Calculated properties

Sr2In2O5 in P4/mmm was studied in DFT (PBEsol), where its elastic constant C11 equals 165.8 GPa, its elastic constant C12 equals 179.4 GPa, its elastic constant C13 equals 58.79 GPa, its elastic constant C33 equals 128.4 GPa and its elastic constant C44 equals 27.73 GPa. LaZrZn₂Sb₂ in P-3m1 was studied in SevenNet-0 (machine-learned potential), where its elastic constant C11 equals 97.84 GPa, its elastic constant C12 equals 79.96 GPa, its elastic constant C13 equals 63.61 GPa, its elastic constant C33 equals 81.38 GPa and its elastic constant C44 equals 14.25 GPa.